Computed values

crystal	system	method	remark	W 4f7/2 binding energy (referenced to the Fermi level, calibrated to one measured line) [eV]	XPS chemical shift of W 4f7/2 from the substrate component [eV]
0.5 ML O(3-fold hollow)/W(110)-(2×1)	surface W atom (bonded to O and 10 W, and to Cl of the adsorbate; 1.2 Å below the adsorbate-free surface's top heavy atom; one of 2 alike) beside reacted SiMe3Cl (split into C3H9Si (on O) and Cl (on W)), coverage 0.88 per nm²	PBEsol ΔSCF on r2SCAN+rVV10 geometries	its lab check passed, but had no case like this; other products may be lower	31.54	0.15